DFT results

At the transition-state theory on ωB97M-V//r2SCAN+rVV10 (no better than guessing on published processes) level, the initial uptake of Mo(CO)6 with no inhibitor on Ge(100)-(2×1), with one H on each dimer atom versus amorphous SiO2 with 4.1 OH per nm² (precursor at 10 Pa) (remark: r2SCAN+rVV10 missed its lab check on sticking probabilities; first steps on ideal surfaces, not a film's selectivity; one patch of a glass that a learned potential made; the slab has a lower form; this approach missed its lab check on selectivity) shows a log10 of the uptake rate on H-terminated Ge over that on SiO2 (150 °C) of -5.2, a log10 of the uptake rate on H-terminated Ge over that on SiO2 (250 °C) of -4.0 and a log10 of the uptake rate on H-terminated Ge over that on SiO2 (350 °C) of -3.1.